At the DFT-LDA level, ordered In0.6Al0.4P0.6As0.4 (R3m) (P = 6 GPa) shows a volume per atom of 22 Å3/atom.

At the r²SCAN+rVV10 level, HfPtCuSi2 (I-4m2) shows a volume per atom of 15 Å3/atom.

At the EAM (force field) level, NiCu3Al2 (P-3m1) shows a volume per atom of 13 Å3/atom.

At the HSE06 hybrid DFT level, LaCd3Al2 (P6/mmm) shows a volume per atom of 23 Å3/atom.

According to r2SCAN meta-GGA, Hf2GaC (R3m) has a volume per atom of 16 Å3/atom.

According to DFT (PBEsol), LaFeMnSi2 (F222) has a volume per atom of 16 Å3/atom.

According to PET-OMat-S (machine-learned potential), MgZrIrMn (F-43m) has a volume per atom of 17 Å3/atom.

At the HSE06 hybrid DFT level, Ag2CaSiTe4 (I-42m) shows a volume per atom of 33 Å3/atom.